DFT results

crystal, symmetry, theory, result
Rb2NiC2O6, R-3m, r2SCAN+U, DOS effective mass m_d* of the conduction band 7.5 mₑ; effective density of states for electrons at T = 300 K 5.2e+20 cm⁻³; energy difference from the first conduction band to the next with the same spin 0.18 eV; effective hole mass 2.2 mₑ; hole DOS effective mass 3.6 mₑ; effective density of states at the valence band edge at 300 K 1.7e+20 cm⁻³
Na4BeN6H12, Fdd2, r2SCAN, DOS effective mass m_d* of the conduction band 0.49 mₑ; effective density of states for electrons at T = 300 K 8.5e+18 cm⁻³; gap to the next-higher conduction band 1.15 eV; effective hole mass 8.0 mₑ; hole DOS effective mass 9.5 mₑ; effective density of states at the valence band edge at 300 K 7.4e+20 cm⁻³